DFT results

PaIrS₄ [Cccm, No. 66] / DFT-HSE06 / computed energy band gap 1.63 eV